Task: estimate the optB86b-vdW on r2SCAN geometries result for Be impurity in titanium disilicide [Fddd] (chemical potentials bounded by the elemental phases or spontaneous vacancy formation, competing compounds not considered) (remark: the same calculation in r2SCAN missed its lab check).
Answer: activation energy for Si-vacancy-mediated diffusion at equilibrium under Ti-rich conditions, referenced to the most stable site 2.36 eV and activation energy for Si-vacancy-mediated diffusion at equilibrium under Si-rich conditions, referenced to the most stable site 3.41 eV

Q: What does rev-vdW-DF2 give for the band of the O-H stretch of hydrogen-bonded OH bonded to Si (the higher in wavenumber of 2 such; one mode per cell) at the reacting site after the step O-H* + RuCpEt(CO)2 → O-Ru(C5H5)(CO)2* + C2H6 on hydroxylated α-cristobalite SiO2(101) (single silanols, 4.9 OH/nm²) (1.6 nm² supercell) (remark: not checked against measurements; the product may have lower forms)?
A: The IR intensity per cell with the field normal to the surface is 5.1 km/mol.

Task: estimate the r²SCAN result for an O atom (bonded to 3 In; 3.01 Å from the defect) at an O vacancy with one H 2.6 Å away (charge -1; as H on metal; the missing O was bonded to 3 In and 1 Ga; the metals nearest to the vacant site are In at 1.7 Å, Ga at 2.2 Å, In at 2.2 Å, Ga at 2.5 Å and Ga at 3.5 Å) in amorphous In-Ga oxide (In:Ga = 2:1) (remark: such values missed their lab check; a learned potential made the glass; metals trap two of the electrons, and in HSE06 such forms are almost never as stable as charge +1).
Answer: nuclear quadrupole coupling constant C_Q of ¹⁷O 3.55 MHz and EFG asymmetry parameter η 0.32

Task: estimate the LAK on r2SCAN geometries result for the 3C polytype of SiC (F-43m) with vanadium substituting for 3.12% of the silicon at a dopant density of 1.5×10²¹ cm⁻³ (periodic dopant array, charge state q = 0, cell fixed to the undoped r2SCAN lattice, local symmetry -42m, no SOC) (remark: not checked against measurements; another form is close in energy, and other methods may prefer it).
Answer: VBM shift upon doping, with host-core alignment -0.112 eV, unfolded spectral weight of the valence band maximum 94 %, vanadium character of the valence band edge 2.6 %, valence band edge spin splitting (minority minus majority) 0.008 eV, doping-induced conduction band edge shift (aligned at the host cores) -0.035 eV and unfolded weight at the conduction band edge Ec 88 %

Q: What does HSE06 give for La on Al's site next to La on Al's site in α-Al2O3 [R-3c] (charge -1, spin 1/2, about C1 symmetry, nucleus: Al with 6 O at 1.79 to 2.08 Å, 2.98 Å from the atom with the most spin) (remark: the isotropic part lacks core polarization)?
A: The principal ²⁷Al hyperfine coupling of smallest magnitude is 19.7 MHz, the intermediate-magnitude principal component of A(²⁷Al) is 20.2 MHz and the largest-magnitude principal value of the ²⁷Al hyperfine tensor is 30.3 MHz.

Q: What does HSE06 on r2SCAN geometries give for an In atom (bonded to 6 O at 2.05 to 2.38 Å) in amorphous In-Ga-Zn oxide (In:Ga:Zn = 3:1:1) (defect-free, quenched sample 8) (remark: such values missed their lab check, which had only other elements; a learned potential made the glass)?
A: The ¹¹⁵In quadrupolar coupling constant C_Q is 193 MHz.

Q: What does r2SCAN+rVV10 give for the band of the O-H stretch of OH bonded to Hf (one mode per cell) at the reacting site before the step O-H* + MoO2Cl2 → O-MoO2Cl* + HCl on amorphous HfO2 with 6.7 OH per nm² (1.2 nm² cell) (remark: one small patch, and a learned potential made the glass)?
A: The average length of the stretching bonds is 0.959 Å and the longitudinal Cartesian force constant between the bonded atoms is 50.8 eV/Å².

Q: What does harmonic transition-state theory on RPBE//rev-vdW-DF2 give for the reaction CH3CHCHC* → CH2CHCHC* + H* on Si-terminated hexagonal MoSi2(10-11)?
A: The log10 of the forward rate constant in s⁻¹ at 200 °C is 0.5, the log10 of the forward rate constant in s⁻¹ at 300 °C is 2.7, the log10 of the forward rate constant in s⁻¹ at 400 °C is 4.2 and the log10 kb (s⁻¹ per site, unit coverages) at 300 °C is 2.6.

Task: estimate the r²SCAN result for Mg diffusion along the Σ3 (111)[1-10] symmetric tilt grain boundary in bcc Mo (remark: this method missed its lab check).
Answer: total activation energy for diffusion along [1-10] 2.70 eV, total activation energy for diffusion along [11-2] 2.70 eV, change in diffusion activation energy from bulk to boundary (direction of lowest activation energy) -1.62 eV and difference between grain-boundary and bulk activation energies plus segregation energy (lowest-barrier direction) -2.25 eV

Task: estimate the transition-state theory on RPBE with r2SCAN+rVV10's prefactor result for a single Ga adatom on Ir(111) (remark: the same calculation in r2SCAN+rVV10 missed its lab check on barriers).
Answer: single-path hopping rate in the most favourable direction at 25 °C 6.8e+10 s⁻¹

Q: What does DD-RSH-CAM give for Si on O's site in β-Ga2O3 [C2/m] (on the 4i site with 3 Ga neighbours at a mean 1.87 Å) (remark: an unsure finite-size correction; the host's gap may be too wide)?
A: The transition level (6+/4+) above Ev is 3.49 eV and the transition level (6+/4+) below Ec is 2.24 eV.

Task: estimate the ωB97X-D3(BJ) result for the transition state for gas-phase ligand exchange between IrCl3 and SiH2Cl2 to give IrHCl2 and SiHCl3 (step 2 of the 2-step triplet mechanism).
Answer: Ir-Cl bond length (bond that breaks during the reaction) 2.38 Å, bond order (Mayer) of the Ir–Cl bond broken on going from reactants to products 0.57, Si-H bond length (bond that breaks during the reaction) 3.26 Å, bond order (Mayer) of the Si–H bond broken on going from reactants to products 0.00, Ir-H bond distance (bond that forms during the reaction) 1.59 Å and Ir-H Mayer bond order (bond formed by the reaction) 0.86

Task: estimate the rev-vdW-DF2 result for solid Mn(C13H23)2 (C13H23 has SMILES C=C(C=C([CH2-])C(C)(C)C)C(C)(C)C) (molecular crystal, space group C2/c, 4 formula units per primitive cell) (remark: this method missed its lab check on differences between like compounds; this functional's sublimation energies depend on the pseudopotentials).
Answer: electronic sublimation energy (no vibrational corrections) 141.8 kJ/mol, Δ_subH at 298 K (approximated by static Δ_subE − 2RT) 136.9 kJ/mol, cohesive energy of the crystal relative to unrelaxed molecules 150.3 kJ/mol and energy of the gas-phase optimised molecule relative to the isolated molecule in its crystal conformation -8.4 kJ/mol

Q: What does harmonic transition-state theory on optB88-vdW//rev-vdW-DF2 give for Ni(CO)4* → Ni(CO)3* + CO* on H-precovered, Si-terminated NiSi2(111) (5.2 H/nm²) (1.15 nm² surface supercell) (remark: the same calculation in rev-vdW-DF2 missed its lab check on clean surfaces' barriers; any barrier to entering the layer is left out; may be too fast, as any rise to the separated fragments isn't counted)?
A: The log10 of the reactive sticking coefficient at 300 °C, neglecting site blocking by the layer is -4.3.

Q: What does DD-PBE0 on HSE06 geometries give for C on N's site next to Mg on Al's site in wurtzite AlN [P63mc] (charge 0, spin 1, about Cs symmetry, nucleus: Al with 3 N at 1.85 to 1.88 Å and 1 C at 2.01 Å, 2.01 Å from the atom with the most spin, mean of 2 alike) (remark: the ground state is unsure)?
A: The ²⁷Al quadrupolar coupling constant is 9.50 MHz and the spin density integrated over the atom's Voronoi cell is 0.060 electrons.

Q: What does r²SCAN give for the tungsten-hydrogen pair (W_{Hf}–H_{i}) in hafnium zirconate [Pc] (total magnetic moment 1 μB for q = 0 and 2 μB for q = -1, metastable configuration at q = -1) (remark: from an extrapolated curve; such values missed their lab check)?
A: The relaxation energy in charge state -1, from the equilibrium geometry of charge state 0 is 1.29 eV and the HR factor, q = -1, starting at the q = 0 geometry is 52.

Q: What does rev-vdW-DF2 give for Ni(CH2CHCH)Cp adsorbed on Ni/Si-terminated NiSi(010) (axes b < a < c) (remark: this method missed its lab check; an adsorbate's ring lies on the surface, and has nearly left its metal)?
A: The energy of formation from Ni(s), CH4(g) and H2(g) is 6.98 eV.

Q: What does HSE06 give for a mercury dopant on a silicon site (Hg_{Si}) in 4H-carborundum [P6_3mc] (4H polytype, charge +1, spin 3/2, on the hexagonal site of Si, about C3v symmetry, nucleus: C with 3 Si at 1.86 Å and 1 Hg at 2.19 Å, with the most spin, mean of 4 alike)?
A: The isotropic HFCC for ¹³C is 10.0 MHz, the b(¹³C) (where A∥ = a + 2b) is 12.6 MHz, the spin density integrated over the atom's Voronoi cell is 0.440 electrons, the site-projected net spin of s character (PAW sphere) is 0.012 electrons and the spin-up minus spin-down p occupation in the atom's PAW sphere is 0.238 electrons.

Task: estimate the r2SCAN+rVV10 result for RuCp2 adsorbed on bare rutile GeO2(110) (coverage 0.93 per nm², intact).
Answer: min. d(C–Ge), adsorbate C to surface Ge 2.07 Å, largest Δd(C-H) on adsorption 0.121 Å, largest change in C-C bond length on adsorption 0.049 Å and largest Δd(Ru-C) on adsorption 0.045 Å

Task: estimate the PBEsol result for Hf hopping along the Rh/TiN coincidence interface (Rh(111) ∥ TiN(111), Ti-terminated) (near-coincidence 16:13 cell, rotated through 13.9°, TiN layer under -0.4% and -0.4% in-plane strain) (remark: the same calculation in r2SCAN missed its lab check; an idealized interface; metastable, as the host can rebuild around the defect).
Answer: relative energy of the substitutional Hf–vacancy pair on Rh sites, referenced to the most stable Hf state there 1.50 eV

Task: estimate the optB88-vdW//rev-vdW-DF2 result for CHCCHCHCC* on Rh(100) (remark: the same calculation in rev-vdW-DF2 missed its lab check).
Answer: formation energy relative to CH4(g) and H2(g) 5.55 eV

Task: estimate the PBEsol on HSE06 geometries result for the gold-selenium pair (Au_{Si}–Se_{Si}) in elemental silicon (charge +1, spin 1, about C3v symmetry, nucleus: Si with 4 Si at 2.33 to 2.36 Å, 3.74 Å from the atom with the most spin, mean of 3 alike) (remark: the ground state is unsure).
Answer: spin density integrated over the atom's Voronoi cell 0.011 electrons

Task: estimate the HSE06 at r2SCAN's lattice result for the chlorine-indium pair (Cl_{Te}–In_{Cd}) in cadmium(II) telluride (defect charge 0, point group C3v).
Answer: average Cl–Cd bond length (3 bonds of the defect Cl, 64-site supercell, single k-point) 2.765 Å

Task: estimate the r2SCAN+rVV10 + harmonic transition-state theory on rescaled rev-vdW-DF2 geometries and vibrations result for outward H diffusion at ScSi(010) (Sc-terminated) (axes c < a < b, the most weakly bound atom of an adsorbed layer of 10.3 H atoms/nm² (6 per cell), with the others left on the surface, from its most stable site 2.15 to 4.3 Å deep to that up to 2.15 Å deep, no tunneling) (remark: not checked against measurements).
Answer: common logarithm of the first-order rate constant (s⁻¹) at 200 °C 3.1, common logarithm of the first-order rate constant (s⁻¹) at 300 °C 4.8 and common logarithm of the first-order rate constant (s⁻¹) at 400 °C 6.1

Task: estimate the rev-vdW-DF2 result for Cu(hfac)2 adsorbed on Al/Cu-terminated θ-CuAl2(101) (hfac: hexafluoroacetylacetonate) (remark: a bond is so stretched that an adsorbate may be little more than its pieces; some starts fell apart, so it may be short-lived).
Answer: longest C-F bond length in the adsorbate 1.37 Å and Cu-O bond length of the adsorbed species 1.98 Å

Task: estimate the r²SCAN result for a Ga atom (bonded to 4 O; to 5 O without the defect; 1.76 Å from the defect) at an O vacancy (charge 0; the missing O was bonded to 2 Ga and 1 Zn; nearest metals Ga at 1.4 Å, Zn at 1.7 Å, Ga at 1.8 Å, Zn at 3.3 Å and Ga at 3.5 Å) in amorphous Ga-Zn-O with Ga:Zn = 2:1 (remark: such values missed their lab check; a learned potential made the glass).
Answer: gallium-71 quadrupolar coupling C_Q -8.8 MHz and EFG asymmetry parameter η 0.84

Q: What does LAK on r2SCAN+rVV10 geometries give for 2H-MoS2 (P63/mmc) with Zr on 12.5% of the Mo sites (2.3×10²¹ cm⁻³) (bulk layered crystal, periodic array of neutral dopants, at the undoped r2SCAN+rVV10 lattice, no spin-orbit coupling) (remark: not checked against measurements)?
A: The depth of the Fermi level below the VBM (pristine host, same hole density, compensating jellium) is 0.898 eV.

Task: estimate the r2SCAN+rVV10 result for F-covered Au(111) at a coverage of 4.6 F atoms/nm², starting from the clean surface (surface unit cell of 0.87 nm²).
Answer: avg. Bader partial charge prior to modification, surface Au binding 1 added F -0.03 e, final-state mean Bader charge of surface gold bonded to 1 added F 0.17 e, ⟨d(Au–Au)⟩ of the intact back bonds before modification for surface Au bonded to 1 of the added F atoms 2.907 Å and ⟨d(Au–Au)⟩ of the intact back bonds after modification for surface Au bonded to 1 of the added F atoms 2.897 Å

Task: estimate the transition-state theory on HSE06//r2SCAN+rVV10 with r2SCAN+rVV10's prefactor result for a single Cu adatom on monolayer WSe2 under 3% of biaxial tension (remark: the same calculation in r2SCAN+rVV10 missed its lab check on barriers).
Answer: single-path hopping rate in the most favourable direction at 25 °C 3.5e+09 s⁻¹, single-path hopping rate in the most favourable direction at 100 °C 1.5e+10 s⁻¹, single-path hopping rate in the most favourable direction at 250 °C 8e+10 s⁻¹ and single-path hopping rate in the most favourable direction at 400 °C 2e+11 s⁻¹

Task: estimate the rev-vdW-DF2 result for solid C6H17BClN (SMILES CC[N+]([BH2-]Cl)(CC)CC) (molecular crystal, space group P21, 2 formula units per primitive cell) (remark: this method missed its lab check on differences between like compounds; this functional's sublimation energies depend on the pseudopotentials).
Answer: electronic sublimation energy (no vibrational corrections) 103.3 kJ/mol, sublimation enthalpy ΔH_sub at 298 K 98.2 kJ/mol, cohesive energy of the crystal relative to unrelaxed molecules 105.9 kJ/mol and energy of the gas-phase optimised molecule relative to the isolated molecule in its crystal conformation -2.6 kJ/mol

Task: estimate the binary-encounter-Bethe (BEB) theory on G0W0 levels//ωB97X-D3(BJ) result for gaseous TiF2(NH3) (name: amminedifluorotitanium) (remark: not checked against measurements).
Answer: total ionization cross section at an incident electron energy of 8 eV 0.259 Å², total ionization cross section at an incident electron energy of 10 eV 0.605 Å², total ionization cross section at an incident electron energy of 12 eV 0.897 Å², total ionization cross section at an incident electron energy of 15 eV 1.61 Å², total ionization cross section at an incident electron energy of 20 eV 3.35 Å² and total ionization cross section at an incident electron energy of 30 eV 6.06 Å²

Q: What does r²SCAN give for the phosphorus-vacancy pair (P_{Si}–V_{Si}) in hafnon (hafnium orthosilicate) (charge -3, atom: O with 1 P at 1.54 Å and 2 Hf at 2.19 to 2.40 Å, 1.5 Å from the defect)?
A: The net Bader charge on O in the ground state is -1.49 e and the change in O Bader charge relative to the perfect crystal is -0.01 e.